First-principles data

## α-cristobalite SiO2(101) with 4.9 single silanols per nm², C atom (in C2H5OSb; bonded to 3 H and C) of the adsorbed product of the step O-Sb(OEt)2* + H → O-Sb(OEt)* + EtOH (earlier: Sb(OEt)3 binds at O-H and loses OEt as EtOH), coverage 0.61 per nm²
r2SCAN ΔSCF on r2SCAN+rVV10 geometries results
remark: its lab check passed, but had no case like this; the product may have lower forms; less sure, as electrons probably drifted into a level that the hole pulls down
binding energy Eb of the carbon 1s level with respect to the vacuum level of the surface without adsorbates (calibrated to one measured line): 289.94 eV

## bare (111) slab of bixbyite-phase Y₂O₃, C atom (in CHO2; bonded to H and 2 O) of reacted HCOOH (split into CHO2 (on Y) and H (on O)), adsorbed at a surface density of 0.52 × 10¹⁴ per cm²
PBEsol ΔSCF on r2SCAN+rVV10 geometries results
remark: its lab check passed, but had no case like this; other products may be lower; less sure, as electrons probably drifted into a level that the hole pulls down
binding energy Eb of the carbon 1s level with respect to the vacuum level of the surface without adsorbates (calibrated to one measured line): 293.30 eV

## clean Rh(111) surface, C atom (in CH3; bonded to 3 H, and to 2 Rh of the surface) of the adsorbed product of the step AlMe3 → AlMe2* + Me*, adsorbed at a surface density of 1.01 × 10¹⁴ per cm²
RPBE ΔSCF on r2SCAN+rVV10 geometries results
remark: its lab check passed, but had no case like this; the product may have lower forms
C 1s BE (vs. EF, one-point calibration to experiment): 283.91 eV

## amorphous HfO₂ surface with OH at an areal density of 6.7 nm⁻², C atom (in C6H17HfN2O; bonded to 2 H, N and C; 2.5 Å above the adsorbate-free surface's top heavy atom) of the adsorbed product of the step O-Hf(NEtMe)3* + H2O → O-Hf(NEtMe)2(OH)* + HNEtMe (earlier: Hf(NEtMe)4 binds at O-H and loses NEtMe as HNEtMe), adsorbed at a surface density of 0.84 × 10¹⁴ per cm²
HSE06 ΔSCF on r2SCAN+rVV10 geometries results
remark: its lab check passed, but had no case like this; one small patch, and a learned potential made the glass; the product may have lower forms
binding energy Eb of the carbon 1s level with respect to the vacuum level of the surface without adsorbates (calibrated to one measured line): 289.77 eV

## bare α-Al2O3(1-102), C atom (bonded to 2 O and C, and to O of the surface) of intact adsorbed acetic acid, coverage 0.82 per nm²
r2SCAN ΔSCF on r2SCAN+rVV10 geometries results
remark: at best metastable, as a reacted form is lower
binding energy Eb of the carbon 1s level with respect to the vacuum level of the surface without adsorbates (calibrated to one measured line): 294.91 eV

## bare W(110), C atom (bonded to 3 H and Al, and to W of the surface) of intact adsorbed AlMe2Cl, coverage 0.88 per nm²
RPBE ΔSCF on r2SCAN+rVV10 geometries results
remark: its lab check passed, but had no case like this; at best metastable, as a reacted form is lower
C 1s BE (vs. EF, one-point calibration to experiment): 283.41 eV

## clean Pt(111) surface, C atom (in C5MoO5; bonded to O and Mo, and to Pt of the surface; one of 3 alike) of reacted Mo(CO)6 (split into C5MoO5 (on Pt) and CO (on Pt)), adsorbed at a surface density of 0.94 × 10¹⁴ per cm²
PBEsol ΔSCF on r2SCAN+rVV10 geometries results
remark: its lab check passed, but had no case like this; other products may be lower
C 1s BE (vs. EF, one-point calibration to experiment): 285.40 eV

## diamond(111) with a full monolayer of H, one on each top C, C atom (in C2H5Zn; bonded to 3 H and C) of the adsorbed product of the step C-H* + ZnEt2 → C-ZnEt* + C2H6, adsorbed at a surface density of 1.14 × 10¹⁴ per cm²
HSE06 ΔSCF on r2SCAN+rVV10 geometries results
remark: its lab check passed, but had no case like this; the product may have lower forms
binding energy Eb of the carbon 1s level with respect to the vacuum level of the surface without adsorbates (calibrated to one measured line): 289.07 eV
EB(C 1s) − EB(substrate C 1s): 0.84 eV

## (2×2)-O_hcp/Ru(0001) at θ_O = 0.25, C atom (in C6H6, which has no bond to the surface; bonded to H and 2 C; one of 6 alike) of reacted (benzene)(1,3-cyclohexadiene)ruthenium (split into C6H8Ru (on O and Ru) and C6H6 (with no bond to the surface)), adsorbed at a surface density of 0.99 × 10¹⁴ per cm²
RPBE ΔSCF on r2SCAN+rVV10 geometries results
remark: its lab check passed, but had no case like this; other products may be lower; a charge-transfer final state, so the main line may lie higher
C 1s BE (vs. EF, one-point calibration to experiment): 284.17 eV

## surface-hydroxylated bixbyite-structured In₂O₃(111) bearing 3.4 bridge-bonded OH per nm², C atom (in C6H18N3Sn; bonded to 3 H and N; one of 6 alike) of the adsorbed product of the step O-H* + Sn(NMe2)4 → O-Sn(NMe2)3* + HNMe2, adsorbed at a surface density of 0.56 × 10¹⁴ per cm²
PBEsol ΔSCF on r2SCAN+rVV10 geometries results
remark: its lab check passed, but had no case like this; the product may have lower forms
binding energy Eb of the carbon 1s level with respect to the vacuum level of the surface without adsorbates (calibrated to one measured line): 289.99 eV

## hydroxylated anatase TiO₂(001) surface (4.7 terminal OH/nm²), C atom (bonded to 3 H and Si; one of 3 alike) of intact adsorbed trimethyl(pyrrolidino)silane, adsorbed at a surface density of 0.78 × 10¹⁴ per cm²
r2SCAN ΔSCF on r2SCAN+rVV10 geometries results
remark: its lab check passed, but had no case like this; the real surface's full reconstruction is left out; at best metastable, as a reacted form is lower
binding energy Eb of the carbon 1s level with respect to the vacuum level of the surface without adsorbates (calibrated to one measured line): 289.37 eV

## pristine (010) facet of Pnma NiSi (smallest lattice constant b), C atom (in C8H24N4Ta; bonded to 3 H and N; one of 8 alike) of reacted Ta(NMe2)5 (split into C8H24N4Ta (on Ni and Si) and C2H6N (on Ni and Si)), adsorbed at a surface density of 0.44 × 10¹⁴ per cm²
PBEsol ΔSCF on r2SCAN+rVV10 geometries results
remark: its lab check passed, but had no case like this; the thin slab distorts; the surface is metastable, as it has a lower form; other products may be lower; a charge-transfer final state, so the main line may lie higher
C 1s BE (vs. EF, one-point calibration to experiment): 286.33 eV

## clean Ta(110) surface, C atom (bonded to 3 H and Si, and to Ta of the surface) of intact adsorbed SiMe3(NHSiMe3), adsorbed at a surface density of 0.81 × 10¹⁴ per cm²
r2SCAN ΔSCF on r2SCAN+rVV10 geometries results
remark: its lab check passed, but had no case like this
C 1s BE (vs. EF, one-point calibration to experiment): 284.03 eV

## Ir(111) with a quarter monolayer of O adsorbed at fcc hollows in a (2×2) pattern, C atom (bonded to 3 H and Si; one of 3 alike) of intact adsorbed SiMe3F, adsorbed at a surface density of 0.98 × 10¹⁴ per cm²
RPBE ΔSCF on r2SCAN+rVV10 geometries results
remark: its lab check passed, but had no case like this; the hole is probably overscreened in this small cell
C 1s BE (vs. EF, one-point calibration to experiment): 284.11 eV

## half-monolayer (2×1) phase of O in triply coordinated sites on Mo(110), C atom (bonded to 2 H, O and C; C-O 1.44 Å, C-C 1.51 Å; one of 2 alike) of intact adsorbed Si(OEt)4, adsorbed at a surface density of 0.89 × 10¹⁴ per cm²
RPBE ΔSCF on r2SCAN+rVV10 geometries results
remark: its lab check passed, but had no case like this; at best metastable, as a reacted form is lower; the hole is probably overscreened in this small cell
C 1s BE (vs. EF, one-point calibration to experiment): 286.88 eV

## clean In₀.₅Ga₀.₅As(110) slab, C atom (bonded to 3 H and C) of intact adsorbed EtSH, adsorbed at a surface density of 0.69 × 10¹⁴ per cm²
PBEsol ΔSCF on r2SCAN+rVV10 geometries results
remark: its lab check passed, but had no case like this; the alloy is an ordered stand-in
binding energy Eb of the carbon 1s level with respect to the vacuum level of the surface without adsorbates (calibrated to one measured line): 290.15 eV